Computed values

| Compound | Symmetry | Method | Mean atomic volume [Å³ per atom] |
|---|---|---|---|
| Zr2RuAu | P4/mmm | r2SCAN | 18.6 |